Calculated properties

orthorhombic CdBe2Se3 (space group Cmc2_1), temperature: 600, bands: hse06, carriers: holes, doping: 19 / derived from AMSET without the carriers' screening of phonons (r2SCAN's bands fitted to HSE06's, with spin-orbit coupling), and from the phonons' Boltzmann equation (r2SCAN+rVV10) / figure of merit zT at 600 K and optimal hole doping, with κl scaled from its 300 K value: 0.092
zinc-blende InP (space group F-43m) / derived from AMSET without the carriers' screening of phonons (r2SCAN's bands fitted to HSE06's, with spin-orbit coupling), and from the phonons' Boltzmann equation (r2SCAN) / figure of merit zT at 600 K and optimal hole doping, with κl scaled from its 300 K value: 0.077
orthorhombic BaNb8O14 (space group Pbam) / derived from AMSET without the carriers' screening of phonons (r2SCAN's bands fitted to HSE06's, with spin-orbit coupling), and from the phonons' Boltzmann equation (r2SCAN) / figure of merit zT at 600 K and optimal hole doping, with κl scaled from its 300 K value: 0.056
orthorhombic Y2TeS2 (space group Immm) / derived from AMSET without the carriers' screening of phonons (r2SCAN's bands fitted to HSE06's, with spin-orbit coupling), and from the phonons' Boltzmann equation (r2SCAN+rVV10) / figure of merit zT at 600 K and optimal hole doping, with κl scaled from its 300 K value: 0.148